[rev-vdW-DF2] CH2C* dissociation to CHC* + H* on the Ti5Si3(0001) surface exposing both Si and Ti (remark: the program warned about an electronic state): ZPVE correction to the forward barrier height = -0.07 eV
[DFT (r2SCAN)] an N vacancy near the interface of pseudomorphic Al0.25Ga0.75N on GaN(0001), 3.5 Å into the Al0.25Ga0.75N from interface 1, the Ga face, (0001), of GaN against Al0.25Ga0.75N, total charge +2, reaction: H in the N vacancy → the vacancy + H on a nearby anion (remark: one path at one site in one model; only H's modes are counted; not checked against measurements): forward-barrier shift from zero-point motion with hydrogen = 0.004 eV, ΔZPE of the forward barrier for D = 0.003 eV, zero-point shift of the backward barrier, protium = -0.163 eV, ZPE correction to the reverse activation energy (D) = -0.115 eV, zero-point energy correction to the reaction energy, with hydrogen = 0.167 eV, zero-point energy contribution to ΔE of reaction, with deuterium = 0.118 eV
[r2SCAN+rVV10] regular Hf-O bond near the interface of amorphous HfO2 on monolayer MoS2, 1.6 Å into the amorphous HfO2 from interface 1, total charge 0, reaction: Hf-O + H2 → Hf-H + H-O (remark: one path at one site in one model; only H's modes are counted; not checked against measurements): forward-barrier shift from zero-point motion with hydrogen = -0.100 eV, ΔZPE of the forward barrier for D = -0.071 eV, zero-point shift of the backward barrier, protium = -0.092 eV, ZPE correction to the reverse activation energy (D) = -0.065 eV, zero-point energy correction to the reaction energy, with hydrogen = -0.008 eV, zero-point energy contribution to ΔE of reaction, with deuterium = -0.006 eV
[DFT (r2SCAN)] near-interface trivalent germanium (two Ge back bonds, one O back bond), GeO2 on Ge(001), 0.9 Å into the Ge from interface 1, total charge 0, reaction: Ge• + NH3 → Ge-NH2 + H (remark: one path at one site in one model; the bonds that change differ from those named; the released atom ends up bonded, not free; only H's modes are counted; not checked against measurements): forward-barrier shift from zero-point motion with hydrogen = -0.199 eV, ΔZPE of the forward barrier for D = -0.141 eV, zero-point shift of the backward barrier, protium = -0.065 eV, ZPE correction to the reverse activation energy (D) = -0.046 eV, zero-point energy correction to the reaction energy, with hydrogen = -0.134 eV, zero-point energy contribution to ΔE of reaction, with deuterium = -0.095 eV
[DFT (r2SCAN)] near-interfacial V_O in an amorphous La2O3/HfO2 bilayer, both layers amorphous, 1.3 Å into the amorphous HfO2 from interface 1, total charge +1, reaction: H in the O vacancy → the vacancy + H on a nearby anion (remark: one path at one site in one model; the products have a lower arrangement; only H's modes are counted; not checked against measurements): forward-barrier shift from zero-point motion with hydrogen = -0.023 eV, ΔZPE of the forward barrier for D = -0.016 eV, zero-point shift of the backward barrier, protium = -0.161 eV, ZPE correction to the reverse activation energy (D) = -0.114 eV, zero-point energy correction to the reaction energy, with hydrogen = 0.138 eV, zero-point energy contribution to ΔE of reaction, with deuterium = 0.098 eV
[DFT (r2SCAN)] regular Si-O bonding site near the all-amorphous interface of Y2O3 on SiO2, 0.7 Å into the amorphous SiO2 from interface 1, total charge 0, reaction: among the atoms of Si-O + a free H atom, a step that breaks Y-O, Y-O and Si-O and forms Y-O, Y-O, Y-O and O-H (remark: one path at one site in one model; a more direct path may be much lower; an end point may not be fully relaxed; may include a change elsewhere in the stack; only H's modes are counted; not checked against measurements): forward-barrier shift from zero-point motion with hydrogen = -0.003 eV, ΔZPE of the forward barrier for D = -0.002 eV, zero-point shift of the backward barrier, protium = -0.236 eV, ZPE correction to the reverse activation energy (D) = -0.167 eV, zero-point energy correction to the reaction energy, with hydrogen = 0.233 eV, zero-point energy contribution to ΔE of reaction, with deuterium = 0.165 eV
[DFT (r2SCAN)] an O vacancy near the interface of orthorhombic Hf0.5Zr0.5O2(100) on amorphous Al2O3, 2.3 Å into the amorphous Al2O3 from interface 1, total charge +1, reaction: H in the O vacancy → the vacancy + H on a nearby anion (remark: one path at one site in one model; the products have a lower arrangement; only H's modes are counted; not checked against measurements): forward-barrier shift from zero-point motion with hydrogen = -0.044 eV, ΔZPE of the forward barrier for D = -0.031 eV, zero-point shift of the backward barrier, protium = -0.165 eV, ZPE correction to the reverse activation energy (D) = -0.117 eV, zero-point energy correction to the reaction energy, with hydrogen = 0.120 eV, zero-point energy contribution to ΔE of reaction, with deuterium = 0.085 eV
[DFT (r2SCAN)] arsenic dangling bond backed by two Ga atoms and one As atom, near an Al2O3/GaAs(001) (As-terminated) interface, 1.6 Å into the GaAs from interface 2, the lower As-terminated (001) face of GaAs against Al2O3, total charge +1, reaction: As-H + H in a bond of the channel → bare As + H2 (remark: one path at one site in one model; a route with other bond changes is lower; the bonds that change differ from those named; an end point may not be fully relaxed; the path dips below its end; only H's modes are counted, with one too many at the saddle; not checked against measurements): forward-barrier shift from zero-point motion with hydrogen = -0.083 eV, ΔZPE of the forward barrier for D = -0.059 eV, zero-point shift of the backward barrier, protium = -0.040 eV, ZPE correction to the reverse activation energy (D) = -0.028 eV, zero-point energy correction to the reaction energy, with hydrogen = -0.044 eV, zero-point energy contribution to ΔE of reaction, with deuterium = -0.031 eV
[DFT (r2SCAN)] a regular N atom near the interface of Si4O5N2 on Si(001), 0.6 Å into the Si from interface 1, total charge +1, reaction: H in a bond of the channel → H on the interface's N (remark: one path at one site in one model; the products have a lower arrangement; only H's modes are counted; not checked against measurements): forward-barrier shift from zero-point motion with hydrogen = -0.070 eV, ΔZPE of the forward barrier for D = -0.049 eV, zero-point shift of the backward barrier, protium = -0.193 eV, ZPE correction to the reverse activation energy (D) = -0.136 eV, zero-point energy correction to the reaction energy, with hydrogen = 0.123 eV, zero-point energy contribution to ΔE of reaction, with deuterium = 0.087 eV
[DFT (r2SCAN)] regular O atom near the interface of SiO2 on the polar faces of 4H-SiC, 0.9 Å into the amorphous SiO2 from interface 1, the Si face, (0001), of 4H-SiC against SiO2, total charge +1, reaction: H in a bond of the channel → H on the interface's O (remark: one path at one site in one model; the reactants have a lower arrangement; only H's modes are counted; not checked against measurements): forward-barrier shift from zero-point motion with hydrogen = -0.111 eV, ΔZPE of the forward barrier for D = -0.079 eV, zero-point shift of the backward barrier, protium = -0.157 eV, ZPE correction to the reverse activation energy (D) = -0.111 eV, zero-point energy correction to the reaction energy, with hydrogen = 0.046 eV, zero-point energy contribution to ΔE of reaction, with deuterium = 0.033 eV
[DFT (r2SCAN)] Ge-centred dangling bond with Si₂Ge back-bonds near the SiO2/Si0.5Ge0.5(001) interface with Si0.5Ge0.5 at its own relaxed lattice constant, 1.4 Å into the Si0.5Ge0.5 from interface 1, total charge 0, reaction: Ge-H + H2O → Ge-OH + H2 (remark: one path at one site in one model; only H's modes are counted, with one too many at the saddle; not checked against measurements): forward-barrier shift from zero-point motion with hydrogen = -0.148 eV, ΔZPE of the forward barrier for D = -0.104 eV, zero-point shift of the backward barrier, protium = -0.006 eV, ZPE correction to the reverse activation energy (D) = -0.004 eV, zero-point energy correction to the reaction energy, with hydrogen = -0.142 eV, zero-point energy contribution to ΔE of reaction, with deuterium = -0.100 eV
[DFT (r2SCAN)] SiO2 on pseudomorphic Si0.75Ge0.25(001) with the in-plane lattice constant of Si, Si dangling bond (backed by two Si and one Ge, a model of the Pb1 centre) near the interface, 1.0 Å into the Si0.75Ge0.25 from interface 1, total charge 0, reaction: Si-H → H in one of that atom's back bonds (remark: one path at one site in one model; only H's modes are counted, with one too many at the saddle; the same calculation in HSE06 missed its lab check): forward-barrier shift from zero-point motion with hydrogen = -0.018 eV, ΔZPE of the forward barrier for D = -0.013 eV, zero-point shift of the backward barrier, protium = -0.010 eV, ZPE correction to the reverse activation energy (D) = -0.007 eV, zero-point energy correction to the reaction energy, with hydrogen = -0.009 eV, zero-point energy contribution to ΔE of reaction, with deuterium = -0.006 eV
[DFT (r2SCAN)] missing N atom near the interface of an Al2SiO5 film on GaN(0001), 0.8 Å into the GaN from interface 2, the N face, (000-1), of GaN against Al2SiO5, total charge +2, reaction: H in the N vacancy → the vacancy + H on a nearby anion (remark: one path at one site in one model; may include a change elsewhere in the stack; only H's modes are counted; not checked against measurements): forward-barrier shift from zero-point motion with hydrogen = -0.027 eV, ΔZPE of the forward barrier for D = -0.019 eV, zero-point shift of the backward barrier, protium = -0.188 eV, ZPE correction to the reverse activation energy (D) = -0.133 eV, zero-point energy correction to the reaction energy, with hydrogen = 0.161 eV, zero-point energy contribution to ΔE of reaction, with deuterium = 0.114 eV
[DFT (r2SCAN)] near-interface Si dangling bond with three Si back-bonds at HfO2/Si(001), 0.6 Å into the Si from interface 1, the upper (001) face of Si against HfO2, total charge 0, reaction: Si-F + H2O → Si-OH + HF (remark: one path at one site in one model; the bonds that change differ from those named; an end point may not be fully relaxed; the path dips below its end; only H's modes are counted, with one too many at the saddle; not checked against measurements): forward-barrier shift from zero-point motion with hydrogen = -0.011 eV, ΔZPE of the forward barrier for D = -0.008 eV, zero-point shift of the backward barrier, protium = 0.059 eV, ZPE correction to the reverse activation energy (D) = 0.042 eV, zero-point energy correction to the reaction energy, with hydrogen = -0.070 eV, zero-point energy contribution to ΔE of reaction, with deuterium = -0.050 eV
[DFT (r2SCAN)] a regular Si-O bond near the interface of orthorhombic HfO2(100) on amorphous SiO2, 0.6 Å into the amorphous SiO2 from interface 1, total charge 0, reaction: among the atoms of Si-O + H2O, a step that breaks Hf-O, Hf-O and O-H and forms Hf-O and O-H (remark: one path at one site in one model; a more direct path may be much lower; only H's modes are counted, with one too many at the saddle; not checked against measurements): forward-barrier shift from zero-point motion with hydrogen = -0.090 eV, ΔZPE of the forward barrier for D = -0.063 eV, zero-point shift of the backward barrier, protium = -0.062 eV, ZPE correction to the reverse activation energy (D) = -0.044 eV, zero-point energy correction to the reaction energy, with hydrogen = -0.028 eV, zero-point energy contribution to ΔE of reaction, with deuterium = -0.020 eV
[DFT (r2SCAN)] dangling bond of N3≡Ga• type near the SiO2 interface with both polar faces of Al0.25Ga0.75N, 0.6 Å into the Al0.25Ga0.75N from interface 1, the metal face, (0001), of Al0.25Ga0.75N against SiO2, total charge 0, reaction: among the atoms of Ga-H + HCl, a step that breaks Ga-O, Ga-H and Cl-H and forms Al-Cl and H-H (remark: one path at one site in one model; a more direct path may be much lower; an end point may not be fully relaxed; may include a change elsewhere in the stack; more than one step, with one saddle converged; the path dips below its end; only H's modes are counted, with one too many at the saddle; not checked against measurements): forward-barrier shift from zero-point motion with hydrogen = -0.013 eV, ΔZPE of the forward barrier for D = -0.009 eV, zero-point shift of the backward barrier, protium = 0.033 eV, ZPE correction to the reverse activation energy (D) = 0.023 eV, zero-point energy correction to the reaction energy, with hydrogen = -0.045 eV, zero-point energy contribution to ΔE of reaction, with deuterium = -0.032 eV
[DFT (r2SCAN)] O vacancy near the o-HfO2(100)/a-Al2O3 interface, 0.0 Å into the amorphous Al2O3 from interface 1, total charge +1, reaction: H in the O vacancy → the vacancy + H on a nearby anion (remark: one path at one site in one model; the products have a lower arrangement; only H's modes are counted; not checked against measurements): forward-barrier shift from zero-point motion with hydrogen = -0.070 eV, ΔZPE of the forward barrier for D = -0.050 eV, zero-point shift of the backward barrier, protium = -0.125 eV, ZPE correction to the reverse activation energy (D) = -0.088 eV, zero-point energy correction to the reaction energy, with hydrogen = 0.054 eV, zero-point energy contribution to ΔE of reaction, with deuterium = 0.038 eV
[DFT (r2SCAN)] a Si dangling bond (backed by three O) near the interface of SiO2 on Si(110), 4.3 Å into the amorphous SiO2 from interface 2, total charge 0, reaction: Si• + H2O → Si-OH + H (remark: one path at one site in one model; an end point may not be fully relaxed; more than one step, with one saddle converged; the path dips below its end; r2SCAN's zero-point terms may not suit the hybrids; only H's modes are counted, with one too many at the saddle; not checked against measurements): forward-barrier shift from zero-point motion with hydrogen = 0.005 eV, ΔZPE of the forward barrier for D = 0.003 eV, zero-point shift of the backward barrier, protium = 0.232 eV, ZPE correction to the reverse activation energy (D) = 0.164 eV, zero-point energy correction to the reaction energy, with hydrogen = -0.227 eV, zero-point energy contribution to ΔE of reaction, with deuterium = -0.161 eV
[DFT (r2SCAN)] regular Hf-O bond near the interface of HfO2/nitrided SiO2 on Si(001), 1.1 Å into the amorphous SiO2 from interface 2, the first interface of SiO2 with HfO2, total charge 0, reaction: Hf-O + HF → Hf-F + H-O (remark: one path at one site in one model; may include a change elsewhere in the stack; the end is hardly a minimum; no saddle lies above both ends; only H's modes are counted, with one too many at the saddle; not checked against measurements): forward-barrier shift from zero-point motion with hydrogen = 0.026 eV, ΔZPE of the forward barrier for D = 0.018 eV, zero-point shift of the backward barrier, protium = 0.004 eV, ZPE correction to the reverse activation energy (D) = 0.003 eV, zero-point energy correction to the reaction energy, with hydrogen = 0.022 eV, zero-point energy contribution to ΔE of reaction, with deuterium = 0.016 eV
[rev-vdW-DF2] reaction Ru(CH2CHCHCH2)(PhEt)* → Ru(CH2CHCHCH)(PhEt)* + H* on Ru(0001) precovered with 7.5 NH per nm², 1.59 nm² cell, PhEt: ethylbenzene (remark: the layer has a lower arrangement that the search missed; the barrier may be far too high, as the path may not begin at the reactant's lowest pose): ZPVE correction to the forward barrier height = -0.16 eV
[DFT (r2SCAN)] Ga DB backed by three As atoms near the In0.5Ga0.5As(110)/Al2O3 interface, 1.2 Å into the In0.5Ga0.5As from interface 1, the upper (110) face of In0.5Ga0.5As against Al2O3, total charge 0, reaction: Ga-H → bare Ga + H in a nearby bond (remark: one path at one site in one model; the bonds that change differ from those named; an end point may not be fully relaxed; the path dips below its end; only H's modes are counted; not checked against measurements): forward-barrier shift from zero-point motion with hydrogen = -0.054 eV, ΔZPE of the forward barrier for D = -0.038 eV, zero-point shift of the backward barrier, protium = -0.057 eV, ZPE correction to the reverse activation energy (D) = -0.041 eV, zero-point energy correction to the reaction energy, with hydrogen = 0.003 eV, zero-point energy contribution to ΔE of reaction, with deuterium = 0.002 eV
[DFT (r2SCAN)] dangling-bond center As2O≡In• near the interface between Al2O3 and an In-terminated InAs(001) substrate, 0.7 Å into the InAs from interface 2, the lower cation-terminated (001) face of InAs against Al2O3, total charge +1, reaction: In-H + H in a bond of the channel → bare In + H2 (remark: one path at one site in one model; only H's modes are counted; not checked against measurements): forward-barrier shift from zero-point motion with hydrogen = -0.068 eV, ΔZPE of the forward barrier for D = -0.048 eV, zero-point shift of the backward barrier, protium = -0.135 eV, ZPE correction to the reverse activation energy (D) = -0.096 eV, zero-point energy correction to the reaction energy, with hydrogen = 0.067 eV, zero-point energy contribution to ΔE of reaction, with deuterium = 0.048 eV